With DFT (r2SCAN), we obtain for a La dopant on a Sr site in monoclinic SrLiBO₃ (space group P2₁/c, no. 14) (substituted fraction x = 1/4) a net spin magnetic moment per cell of 1 μ_B and a largest on-site spin moment of 0.194 μ_B.

Calculations on a 2D form of hexagonal Pb₂KC₂O₆F (space group P6₃/mmc, no. 194) (number of layers: 1) with vdW-DF-C09 yield an E_vac − E_CBM of 2.0 eV.